Simulation summary

1. rhombohedral Sn2BiNbO6 in R3: MS2 hole eff. mass (directional harmonic avg.) 0.561 mₑ
2. monoclinic Sn7ZnO8 in Cm, isolated sheet, N = 2 layers: PBE+D3(BJ) hole eff. mass (directional harmonic avg.) 1.860 mₑ
3. rhombohedral ScInN2 in R-3m: PBEsol hole eff. mass (directional harmonic avg.) 0.400 mₑ, isotropic shear modulus μ (Hill approximation) 110.1 GPa, Hill Young's modulus E_H 277.8 GPa, second-order elastic constant C11 385.1 GPa, second-order elastic constant C12 112.8 GPa
4. monoclinic Sb4S3Te3 in Cm: LDA (remark: doubtful: the gap is so narrow that the bands may be inverted) hole eff. mass (directional harmonic avg.) 0.144 mₑ
5. hexagonal boron nitride (BN) in P-6m2, isolated sheet, N = 4 layers: PBE hole eff. mass (directional harmonic avg.) 0.916 mₑ
6. monoclinic Cd12Se9TeS2 in Cm: PBE hole eff. mass (directional harmonic avg.) 0.181 mₑ, formation energy referenced to the Cm phases of Cd4Se3Te and Cd4Se3S -2.211 meV/atom
7. orthorhombic Ba3Zr2SnO9 in Cmmm: PBE+U (remark: doubtful) hole eff. mass (directional harmonic avg.) 1.176 mₑ
8. rhombohedral La4AlGa3O12 in R-3: PBE+D3 hole eff. mass (directional harmonic avg.) 1.708 mₑ